With LAK, we obtain for MoP2 in P21 a density of states within about 0.4 eV of the Fermi level of 0.156 states/eV per atom.

Calculations on NbW<sub>3</sub>Mo<sub>6</sub>(010) surface in No. 11 (d<sub>slab</sub> = 6.7 Å) with r²SCAN yield a work function of 4.7 eV.

Calculations on YNiZn<sub>3</sub>(010) surface in No. 11 (d<sub>slab</sub> = 8.0 Å) with HSE yield a density of states within about 0.2 eV of the Fermi level of 0.406 states/eV per atom.

Calculations on scandium replacing niobium in Ta<sub>2</sub>NbW<sub>5</sub> in No. 115 (1 of 4 replaced) with BEEF-vdW yield a density of states within about 0.4 eV of the Fermi level of 0.653 states/eV per atom.

With r²SCAN, we obtain for phosphorus replacing sulfur (site 1 of 6) in ordered Cd<sub>0.875</sub>Zn<sub>0.125</sub>S in No. 38 (1 of 16 replaced) (remark: doubtful) a net spin moment of the cell of 0.333 μB and a largest spin moment on one atom of 0.130 μB.

With LDA, we obtain for CrPt<sub>5</sub> in No. 123 (remark: doubtful: the cells may differ in a second way, such as a distortion that only some of them made, so their differences needn't come from the stated change) a magnetic moment of 0.0 μB per atom.

With r²SCAN, we obtain for Pd<sub>4</sub>CoCu<sub>3</sub>O<sub>8</sub> in No. 166 a formation energy of -0.7 eV per atom.

Calculations on Li2AlPt3Pd6 in C2/m with WC (remark: doubtful: it includes the strain energy of another functional's geometry) yield a formation energy of -0.4 eV per atom.

With r2SCAN+D3(BJ), we obtain for As substituting for S (next to 1 Hf and 2 Zr) in HfZr3S4Se4 in P3 (1 in 12) a lattice constant a of 7.424 Å, a lattice constant c of 6.006 Å, a mean distance from the doped site to its 3 nearest neighbours of 2.637 Å and a change in volume per atom of -0.575 %.

Calculations on La<sub>3</sub>Pt<sub>4</sub>Zn<sub>4</sub> in No. 12 with BEEF-vdW yield a density of states within about 0.4 eV of the Fermi level of 0.527 states/eV per atom.

Calculations on TiV<sub>2</sub>Ru(110) surface in No. 216 (d<sub>slab</sub> = 10.6 Å) with vdW-DF-cx yield a calculated band gap of 0.0 eV.

Calculations on neutral hafnium on the titanium site (site 2 of 3) in Hf<sub>2</sub>Ti<sub>3</sub>VN<sub>6</sub> in No. 6 (supercell size: 24 atoms, reference: pure elements) with MACE-MPA-0 (machine-learned potential) yield a formation energy of 0.0 eV.

Calculations on tin replacing aluminum in purple plague (AuAl<sub>2</sub>) in No. 225 (1 of 16 replaced) with r²SCAN yield a lattice constant a of 6.044 Å, a mean distance from the doped site to its 4 nearest neighbours of 2.702 Å and a change in volume per atom of 1.924 %.

Calculations on Hf<sub>3</sub>Co<sub>2</sub>Li<sub>3</sub> in No. 189 with LDA yield a density of states within about 0.4 eV of the Fermi level of 0.743 states/eV per atom.

Calculations on neutral tungsten on the chromium site in WCrB in No. 71 (supercell size: 30 atoms, reference: pure elements) with PET-OMat-S (machine-learned potential) yield a formation energy of 1.0 eV.

With r2SCAN+SOC, we obtain for tantalum replacing vanadium (10-fold site) in VNi in No. 62 (1 of 16 replaced) a density of states within about 0.4 eV of the Fermi level of 0.953 states/eV per atom.

With PET-OMat-S (machine-learned potential), we obtain for a neutral Al vacancy (next to 8 Al, 3 Ti and 1 W) in TiWAl6 in C2/m (24-atom cell, from the pure elements) a formation energy of 1.9 eV.

With HSEsol, we obtain for In3Al2N4As in Cm a density of states within about 0.4 eV of the Fermi level of 0.050 states/eV per atom.

Calculations on Mg<sub>4</sub>Rh<sub>8</sub>AlSi<sub>3</sub> in No. 221 with HSE yield a density of states within about 0.4 eV of the Fermi level of 0.142 states/eV per atom and an energy of mixing from MgRh2Si and MgRh2Al in the Fm-3m structure of -32.34 meV/atom.

Calculations on cadmium replacing zinc in CuZnRhO<sub>4</sub> in No. 74 (1 of 4 replaced) with r²SCAN yield a substitution energy of 0.9 eV.

Calculations on Ta<sub>2</sub>Si<sub>3</sub>C<sub>5</sub> in No. 8 with PET-OMat-S (machine-learned potential) yield a bulk modulus of 193 GPa.

Calculations on CsCo<sub>3</sub>O<sub>6</sub>(100) surface in No. 12 (d<sub>slab</sub> = 9.4 Å) with r²SCAN yield a mean distance to the nearest neighbour of 1.946 Å, a distance between the film's outermost nuclei of 9.013 Å and a shortest distance between two atoms of 1.769 Å.

Calculations on LaSnO(100) surface in No. 129 (d<sub>slab</sub> = 4.0 Å) with r²SCAN (remark: doubtful) yield a density of states within about 0.2 eV of the Fermi level of 0.211 states/eV per atom.

Calculations on a (10-10)-oriented film of Sc<sub>2</sub>Co<sub>3</sub>Al (thickness: approx. 9 Å, indexing: ordered cell) with HSE12s yield a calculated band gap of 0.0 eV.